Simulation summary

## Fe$_4$MnZr (F$\bar{4}$3m, cubic)
DFT-r2SCAN results
net spin moment: 2.0 μB per atom